initially adsorbate-free TiN(100) slab with Cl added at an areal density of 2.8 nm⁻², recoil ejection of Cl from the surface, topmost Cl, bonded to 1 surface Ti atom, initial velocity along the outward normal, 0.71 nm² supercell, T = 0 K / r²SCAN molecular dynamics (remark: not checked against measurements) / estimated outward kinetic energy of the ejected Cl atom after a recoil of 6.37 eV 2.10 eV
amorphous HfO2 with 6.7 OH per nm², then modified (OH replaced by Cl: 0.8 per nm²), recoil ejection of Cl from the surface, topmost Cl, bonded to 1 surface Hf atom, initial velocity along the outward normal, 1.19 nm² supercell, T = 0 K / r²SCAN molecular dynamics (remark: not checked against measurements; the fragment may still share charge with the slab where its flight was stopped; a learned potential made the glass) / estimated outward kinetic energy of the ejected Cl atom after a recoil of 6.414 eV 0.14 eV